Calculated properties

CrAu₃ in Pm3̄m, cubic, +1% isotropic strain within the (001) plane; DFT-HSE06; electronic density of states near the Fermi level (within about 0.2 eV) 0.245 states/eV per atom; degree of spin polarisation around EF -33.23 %; maximum spin magnetic moment on a single atom 4.160 μ_B
Co₅AlCu in I4mm, tetragonal, +0.8% isotropic strain within the (001) plane; DFT-r2SCAN; electronic density of states near the Fermi level (within about 0.2 eV) 0.599 states/eV per atom; degree of spin polarisation around EF -54.57 %; maximum spin magnetic moment on a single atom 1.915 μ_B
Ni₃AgCu₂Al₂ in Pmmm, orthorhombic; DFT (LDA); electronic density of states near the Fermi level (within about 0.2 eV) 0.348 states/eV per atom
PtZn7 in Fm-3m; DFT-HSE06; electronic density of states near the Fermi level (within about 0.2 eV) 0.183 states/eV per atom
Mo₃Ru₃AgAl in Pmm2, orthorhombic; DFT-PBEsol; electronic density of states near the Fermi level (within about 0.2 eV) 0.956 states/eV per atom
CoCu₇ in P6̄m2, hexagonal; DFT-PBEsol; electronic density of states near the Fermi level (within about 0.2 eV) 0.703 states/eV per atom; degree of spin polarisation around EF -51.05 %; maximum spin magnetic moment on a single atom 1.061 μ_B
Ni₃In in P6₃/mmc, hexagonal, [0001] axis strained by -2.4%, remaining dimensions unchanged; DFT-HSE06 (remark: doubtful: the cell isn't fully relaxed); electronic density of states near the Fermi level (within about 0.2 eV) 0.367 states/eV per atom; degree of spin polarisation around EF -24.48 %; maximum spin magnetic moment on a single atom 0.615 μ_B; E_strain 4.527 meV/atom; uniaxial stress (+ tensile, − compressive) -9.773 GPa
HfNi2Si2 in I4/mmm, +1% uniaxial strain along [110], other dimensions held; DFT-r2SCAN; electronic density of states near the Fermi level (within about 0.2 eV) 0.485 states/eV per atom; E_strain 1.051 meV/atom; uniaxial stress (+ tensile, − compressive) 2.767 GPa
Co₇Ag in Fm3̄m, cubic, lattice fixed to that of Rh₇Ag; DFT-PBEsol; electronic density of states near the Fermi level (within about 0.2 eV) 1.552 states/eV per atom; degree of spin polarisation around EF -77.26 %; maximum spin magnetic moment on a single atom 1.845 μ_B
simple cubic As; DFT-r2SCAN; electronic density of states near the Fermi level (within about 0.2 eV) 0.389 states/eV per atom; mean Fermi speed 17.10 10⁵ m/s
Ag₉Cu in P4/m, tetragonal, biaxially strained by +3% in the (100) plane, cell otherwise fixed; AM05; electronic density of states near the Fermi level (within about 0.2 eV) 0.279 states/eV per atom
CaPdSnGe in R3m, on the lattice of CaPdGaGe; DFT-PBEsol; electronic density of states near the Fermi level (within about 0.2 eV) 0.418 states/eV per atom; mean Fermi speed 5.471 10⁵ m/s
W2Pt3 in I4/mmm, on the lattice of V2Pt3; BEEF-vdW; electronic density of states near the Fermi level (within about 0.2 eV) 0.833 states/eV per atom
MoCo₂Ni in P4/mmm, tetragonal; DFT-r2SCAN (remark: doubtful: the average over energy may be far from the value at the Fermi level itself, and can even change the other way); electronic density of states near the Fermi level (within about 0.2 eV) 0.798 states/eV per atom
Y4SSe5 in C2/m, on the lattice of Sc4SSe5; EV93; electronic density of states near the Fermi level (within about 0.2 eV) 0.118 states/eV per atom
Co₂NiO₃ in P3̄m1, trigonal; DFT-PBEsol (remark: not the ground state); electronic density of states near the Fermi level (within about 0.2 eV) 1.290 states/eV per atom; degree of spin polarisation around EF -49.54 %; maximum spin magnetic moment on a single atom 2.201 μ_B